First-principles data

amorphous-phase Y2Si2O7, one Ne atom, static geometry at the minimum-energy site of one simulation cell, centre 2.5 Å from the closest atom of the guest-free glass, closest contact Ne···O = 2.59 Å by r2SCAN+rVV10 (remark: a learned potential made the glass) => Bader charge on Ne -0.03 e, maximum atomic displacement of the glass 0.09 Å, strain energy E_strain of the host glass 0.03 eV